ωB97X-D3(BJ) run on the gas-phase abstraction Sn(N(CH3)2)4 + CH3 → Sn(CH3NCH2)(N(CH3)2)3 + CH4 finished: activation entropy at 298 K and 1 bar (from separated reactants, doublet path) = -126.6 J/(mol K), zero-point contribution to the activation enthalpy (from separated reactants, doublet path) = -1.2 kJ/mol
ωB97X-D3(BJ) run on gas-phase formation of BCl3 and CH4 from BCl2CH3 and HCl by protonolysis finished: activation entropy at 298 K and 1 bar (from separated reactants, singlet path) = -151.1 J/(mol K), zero-point contribution to the activation enthalpy (from separated reactants, singlet path) = 1.4 kJ/mol
ωB97X-D3(BJ) run on the gas-phase protolysis SiHCl3 + CH3CH2OH → SiHCl2OCH2CH3 + HCl finished: activation entropy at 298 K and 1 bar (from separated reactants, singlet path) = -174.5 J/(mol K), zero-point contribution to the activation enthalpy (from separated reactants, singlet path) = -0.9 kJ/mol
ωB97X-D3(BJ) run on ligand redistribution VOCl3(g) + SiH(CH3)3(g) → VH(O)Cl2(g) + SiCl(CH3)3(g) finished: activation entropy at 298 K and 1 bar (from separated reactants, singlet path) = -169.8 J/(mol K), zero-point contribution to the activation enthalpy (from separated reactants, singlet path) = 3.5 kJ/mol
ωB97X-D3(BJ) run on gas-phase formation of RuO(OH)3F and HF from RuO(OH)2F2 and H2O by protonolysis finished: activation entropy at 298 K and 1 bar (from separated reactants, singlet path) = -159.0 J/(mol K), zero-point contribution to the activation enthalpy (from separated reactants, singlet path) = 2.1 kJ/mol
ωB97X-D3(BJ) run on ligand redistribution AlH(CH3)2(g) + SnCl4(g) → AlH(CH3)Cl(g) + Sn(CH3)Cl3(g) finished: activation entropy at 298 K and 1 bar (from separated reactants, singlet path) = -180.6 J/(mol K), zero-point contribution to the activation enthalpy (from separated reactants, singlet path) = 7.3 kJ/mol
ωB97X-D3(BJ) run on gas-phase abstraction SiH(N(CH3)2)3 + NH2 → SiH(N(CH2)(CH3))(N(CH3)2)2 + NH3 finished: activation entropy at 298 K and 1 bar (from separated reactants, doublet path) = -135.9 J/(mol K), zero-point contribution to the activation enthalpy (from separated reactants, doublet path) = -0.2 kJ/mol
ωB97X-D3(BJ) run on gas-phase reaction Mo(MeCp)(CO)(NO) + Si(OH)3(Si(OH)3) → Mo(Si(OH)3)2(MeCp)(CO)(NO), second reactant: a molecular model of an oxygen vacancy, which is an Si-Si bond; surface modeled: silica (remark: another of the model's groups binds in the highest saddle, which may lie too low) finished: activation entropy at 298 K and 1 bar (from separated reactants, singlet path) = -232.8 J/(mol K), zero-point contribution to the activation enthalpy (from separated reactants, singlet path) = 8.8 kJ/mol